Computed values

Compound, System, Method, Remark, Valence band maximum of the slab's upper half relative to vacuum [eV], LUMO level of the upper half of the slab relative to vacuum [eV]
"diamond(100)-(2×1), with one H on each dimer atom, after adsorbing 15.8 O per nm²", 1.01 nm² cell, r2SCAN+rVV10, this method missed its lab check on level shifts, -6.04, -1.29
"F-passivated Si(111) slab, one F per top Si atom, with 1.7 F per square nanometre adsorbed on it", cell area 1.15 nm², r2SCAN+rVV10, "a rebuilt layer, which a real surface needn't reach; this method missed its lab check on level shifts", -6.74, -5.49